DFT results

According to rev-vdW-DF2, free-standing ML GaSe containing one (OH)_Se center (remark: such values missed their lab check) has a donor level (1+/0) above E_v of 1.27 eV, a donor level (1+/0) below E_c of 0.59 eV, a (+1/0) charge transition level relative to the vacuum level of -4.74 eV, an acceptor level (0/1-) above E_v of 1.49 eV, an acceptor level (0/1-) below E_c of 0.37 eV and a (0/-1) charge transition level relative to the vacuum level of -4.53 eV.
At the hybrid DFT (HSE06) level, interstitial Ga in InGaZnO4 in P2/m (with its cations ordered, net spin 1 μB at charge +2 and 0 μB at charge +1, in a metastable form at charge +2) (remark: one charge is never the lowest (negative U); the same atoms are lower as another defect) shows a double donor level (2+/1+) above E_v of 2.53 eV and a double donor level (2+/1+) below E_c of 0.49 eV.
At the DFT (r2SCAN) level, a B-for-Si substitution paired with an O vacancy (B(Si)–V(O)) in alpha-quartz silicon dioxide in P3₂21 (ground-state configuration in each charge state) (remark: its two charges lie on unlike sites or axes; not checked against measurements) shows a donor level (1+/0) above E_v of 3.74 eV, a pressure coefficient of ε(+1/0) − E_V of 1 meV/GPa and a pressure coefficient of the (+1/0) transition level relative to the conduction band, as depth below the CBM of 92 meV/GPa.
At the HSE06 + a hydrogenic model with r2SCAN's band mass level, interstitial Li in α-SnO in P4/nmm (remark: an unsure finite-size correction; a lower state may be missing; this method missed its lab check) shows a donor level (1+/0) above E_v of 0.33 eV and a donor level (1+/0) below E_c of 0.01 eV.
At the r2SCAN+rVV10 with HSE06 band edges level, H in an interstitial position (Hᵢ) in zinc-blende indium(III) phosphide shows a transition level (1+/1-) above E_v of 1.22 eV and a transition level (1+/1-) below E_c of 0.20 eV.
According to hybrid DFT (HSE06), a Pt-for-Ga substitution (Pt(Ga)) in hexagonal gallium(III) nitride (remark: spin-orbit coupling matters here, and is left out; less sure for a partly filled d or f shell; the host's gap may be too narrow) has a double donor level (2+/1+) above E_v of 0.47 eV, a double donor level (2+/1+) below E_c of 2.74 eV, a donor level (1+/0) above E_v of 0.97 eV, a donor level (1+/0) below E_c of 2.24 eV, an acceptor level (0/1-) above E_v of 2.38 eV and an acceptor level (0/1-) below E_c of 0.83 eV.
At the rev-vdW-DF2 level, Cu_Mo in free-standing monolayer 2H-MoS₂ (remark: such values missed their lab check) shows a donor level (1+/0) above E_v of 0.32 eV, a donor level (1+/0) below E_c of 1.40 eV, a (+1/0) charge transition level relative to the vacuum level of -5.84 eV, an acceptor level (0/1-) above E_v of 1.05 eV, an acceptor level (0/1-) below E_c of 0.68 eV and a (0/-1) charge transition level relative to the vacuum level of -5.11 eV.
According to DD-RSH-CAM + a hydrogenic model with r2SCAN's band mass, interstitial F in 2H-WSe2 in P63/mmc (remark: a lower state may be missing; this method missed its lab check) has an acceptor level (0/1-) above E_v of 0.09 eV and an acceptor level (0/1-) below E_c of 1.42 eV.
At the r2SCAN with HSE06 band edges level, a Mo-for-Ga substitution (Mo(Ga)) in GaAl₇N₈ in Cm (atomically ordered alloy) (remark: less sure for a partly filled d or f shell; an unsure finite-size correction; the host's gap may be too narrow) shows a triple donor level (3+/2+) above E_v of 1.18 eV and a triple donor level (3+/2+) below E_c of 4.05 eV.
At the DD-RSH-CAM level, Si in an interstitial position (Siᵢ) in HZO in P2₁ (atomically ordered alloy) (remark: a lower state may be missing; a charge may not be stable; this method missed its lab check) shows a double donor level (2+/1+) above E_v of 5.00 eV, a double donor level (2+/1+) below E_c of 1.74 eV, a donor level (1+/0) above E_v of 5.05 eV and a donor level (1+/0) below E_c of 1.69 eV.
At the PBEsol on r2SCAN geometries level, an extra Ca atom in amorphous sp²-bonded BN (mean over cells' lowest sites) (remark: not checked against measurements; the glass is a bond-switching model; the guest binds to a flaw of the glass in some cells; a charge between them is left out, as it didn't stay on the guest) shows a transition level (2+/0) above E_v of 0.63 eV.
According to r2SCAN with HSE06 band edges, a Pb-for-Si substitution (Pb(Si)) in β-silicon nitride (remark: spin-orbit coupling matters here, and is left out; the host's gap may be too narrow) has a transition level (0/2-) above E_v of 3.16 eV and a transition level (0/2-) below E_c of 2.61 eV.